Simulation summary

rev-vdW-DF2//r2SCAN+rVV10 predicts that B2H6 adsorbed on an amorphous Si3N4 surface carrying 4.3 NH2 and 4.3 NH groups per nm² (0.86 intact molecules per nm²) (remark: not checked against measurements; one small patch, and a learned potential made the glass; the surface is metastable, as it has a lower form; at best metastable, as a reacted form is lower in r2SCAN+rVV10) has an adsorption energy (negative if bound) of -0.37 eV.
r2SCAN+rVV10 predicts that SiH3(NEt2) adsorbed on bare anatase TiO2(101) (coverage 0.86 per nm², intact) (remark: not checked against measurements) has an adsorption energy (negative if bound) of -1.03 eV.
rev-vdW-DF2//r2SCAN+rVV10 gives Ta(NMe2)5 adsorbed on hydroxylated rutile SnO2(110), with 4.7 terminal OH and 4.7 bridging OH per nm² (0.78 intact molecules per nm²) (remark: not checked against measurements; the gap nearly closes, so it's sensitive to the cell and method; depends on the slab's thickness) an adsorption energy (negative if bound) of -0.87 eV.
vdW-DF2 predicts that AlCl3 on clean Pd(111) (0.95 intact molecules per nm²) (remark: the same calculation in r2SCAN+rVV10 missed its lab check; counts from the monomer, though the vapour can be largely dimers) has an adsorption energy (negative if bound) of -1.25 eV.